First-principles data

trigonal ordered Sc0.5In0.5N (P3m1, No. 156), (11-20) slab, film thickness 5.3 Å; PBE; EA: 3.48 eV
α-LiAlO2 (R-3m), (11-20) surface, 4.2 Å film; PBE; EA: 2.77 eV
CuPt-ordered GaAs0.5Sb0.5 (R3m, No. 160), (11-20) slab, film thickness 4.2 Å; PBEsol; EA: 3.84 eV
rutile MgF2, (100) slab, film thickness 6.9 Å; HSE06@PBE; EA: 2.62 eV